At the PBEsol level, a (10-1) slab of Sc2NiAs (scandium nickel arsenide) [#11] (no spin) shows a surface energy of 1.17 J/m2.

According to r²SCAN, Sr5Ta4O15 (strontium tantalum oxide) [#165] has a magnetic moment of 0.00 μB/atom.